Calculations on the reaction O-H* + Hf(MeCp)2Me(OMe) → O-Hf(MeCp)2Me* + MeOH (Hf(MeCp)2Me(OMe) = methoxo(methyl)bis(methylcyclopentadienyl)hafnium) on amorphous Ta2O5 with 4.7 OH per 100 Å² of surface (1.27 nm² of surface per supercell) with rev-vdW-DF2//r²SCAN+rVV10 (remark: r2SCAN+rVV10 missed its lab check on barriers; one patch of a glass that a learned potential made; the slab has a lower form) yield a transition-state energy relative to the separated reactants of -0.97 eV.

With r²SCAN+rVV10//rev-vdW-DF2, we obtain for the dissociation of adsorbed SiF2I2 into adsorbed SiF2I and I on the Co/Si-terminated CoSi(100) surface (remark: the same calculation in rev-vdW-DF2 missed its lab check; the slab's lower magnetic state isn't used) a transition-state energy relative to the adsorbed reactant of 0.15 eV and an apparent activation barrier, referenced to the gas-phase reactant of -1.25 eV.